First-principles data

At the PBEsol level, HfSnC2 (P-4m2) shows an elastic constant C13 of 114.0 GPa, an elastic constant C33 of 203.8 GPa, an elastic constant C44 of 51.28 GPa, a VRH Poisson's ratio of 0.348, a longitudinal acoustic velocity (polycrystalline average) of 4.992 km/s and an isotropic aggregate V_S of 2.407 km/s.
At the PBEsol level, ZnBeS2 (P3m1) shows an elastic constant C13 of 45.80 GPa, an elastic constant C33 of 190.8 GPa, an elastic constant C44 of 37.86 GPa, a VRH Poisson's ratio of 0.278, a longitudinal acoustic velocity (polycrystalline average) of 6.475 km/s and an isotropic aggregate V_S of 3.589 km/s.
According to PBEsol, Al2PAs (I-42d) has an elastic constant C13 of 60.39 GPa, an elastic constant C33 of 117.5 GPa, an elastic constant C44 of 55.46 GPa, a VRH Poisson's ratio of 0.273, an empirically estimated Vickers hardness of 6.419 GPa and a longitudinal acoustic velocity (polycrystalline average) of 6.663 km/s.
At the PBEsol level, AlAgTi (I4mm) shows an elastic constant C13 of 96.63 GPa, an elastic constant C33 of 165.6 GPa, an elastic constant C44 of 85.81 GPa, an orientationally averaged unscreened plasma frequency of 3.746 eV, an ab-plane unscreened plasma frequency of 3.892 eV and a Drude plasma energy ħω_p along the c axis of 3.433 eV.
According to PBEsol, HfWN2 (P-6m2) has an elastic constant C13 of 164.9 GPa, an elastic constant C33 of 642.9 GPa, an elastic constant C44 of 200.3 GPa, an orientationally averaged unscreened plasma frequency of 1.891 eV, an ab-plane unscreened plasma frequency of 2.237 eV and a Drude plasma energy ħω_p along the c axis of 0.849 eV.
According to PBEsol, MoTaN (R3m) has an elastic constant C13 of 248.1 GPa, an elastic constant C33 of 463.2 GPa, an elastic constant C44 of 72.17 GPa, an orientationally averaged unscreened plasma frequency of 4.872 eV, an ab-plane unscreened plasma frequency of 4.845 eV and a Drude plasma energy ħω_p along the c axis of 4.927 eV.
According to LDA, TaZrCN (P4/mmm) has an elastic constant C13 of 119.7 GPa, an elastic constant C33 of 674.9 GPa, an elastic constant C44 of 155.8 GPa, a VRH Poisson's ratio of 0.235, a longitudinal acoustic velocity (polycrystalline average) of 7.279 km/s and an isotropic aggregate V_S of 4.284 km/s.
At the r2SCAN level, Sn2NiPd (P-3m1) shows an elastic constant C13 of 93.03 GPa, an elastic constant C33 of 190.3 GPa, an elastic constant C44 of 73.36 GPa, an orientationally averaged unscreened plasma frequency of 6.952 eV, an ab-plane unscreened plasma frequency of 7.808 eV and a Drude plasma energy ħω_p along the c axis of 4.802 eV.
At the r2SCAN level, NbTaGe (P3m1) shows an elastic constant C13 of 142.3 GPa, an elastic constant C33 of 273.2 GPa, an elastic constant C44 of 78.59 GPa, an orientationally averaged unscreened plasma frequency of 4.503 eV, an ab-plane unscreened plasma frequency of 4.604 eV and a Drude plasma energy ħω_p along the c axis of 4.295 eV.
According to r2SCAN, Mo2Ti (P-3m1) has an elastic constant C13 of 169.7 GPa, an elastic constant C33 of 259.2 GPa, an elastic constant C44 of 82.57 GPa, an orientationally averaged unscreened plasma frequency of 5.969 eV, an ab-plane unscreened plasma frequency of 5.888 eV and a Drude plasma energy ħω_p along the c axis of 6.126 eV.
According to r2SCAN, AlCo2Ta (P4/mmm) has an elastic constant C13 of 151.7 GPa, an elastic constant C33 of 349.9 GPa, an elastic constant C44 of 127.3 GPa, an orientationally averaged unscreened plasma frequency of 5.304 eV, an ab-plane unscreened plasma frequency of 5.231 eV and a Drude plasma energy ħω_p along the c axis of 5.447 eV.
According to PBEsol, TiRuNiAl (P4mm) has an elastic constant C13 of 124.4 GPa, an elastic constant C33 of 348.5 GPa, an elastic constant C44 of 89.94 GPa, an orientationally averaged unscreened plasma frequency of 3.615 eV, an ab-plane unscreened plasma frequency of 4.284 eV and a Drude plasma energy ħω_p along the c axis of 1.582 eV.
At the PBEsol level, Al2InBN4 (P-42m) (-2% uniaxial strain along [001]) shows an elastic constant C13 of 166.2 GPa, an elastic constant C33 of 295.7 GPa, an elastic constant C44 of 158.5 GPa, a strain energy of 2.658 meV atom⁻¹, a uniaxial stress (tension positive) of -3.942 GPa and a VRH Poisson's ratio of 0.269.
According to PBEsol, TaVN2 (P-6m2) has an elastic constant C13 of 196.3 GPa, an elastic constant C33 of 683.1 GPa, an elastic constant C44 of 193.6 GPa, an orientationally averaged unscreened plasma frequency of 3.014 eV, an ab-plane unscreened plasma frequency of 2.842 eV and a Drude plasma energy ħω_p along the c axis of 3.332 eV.
According to PBEsol, Al4PAsSb2 (I-42m) has an elastic constant C13 of 48.56 GPa, an elastic constant C33 of 95.74 GPa, an elastic constant C44 of 43.42 GPa, a VRH Poisson's ratio of 0.274, an empirically estimated Vickers hardness of 5.176 GPa and a longitudinal acoustic velocity (polycrystalline average) of 5.414 km/s.
At the PBEsol level, SiTiN2 (R-3m) shows an elastic constant C13 of 101.4 GPa, an elastic constant C33 of 615.5 GPa, an elastic constant C44 of 233.4 GPa, a VRH Poisson's ratio of 0.164, a longitudinal acoustic velocity (polycrystalline average) of 11.02 km/s and an isotropic aggregate V_S of 6.983 km/s.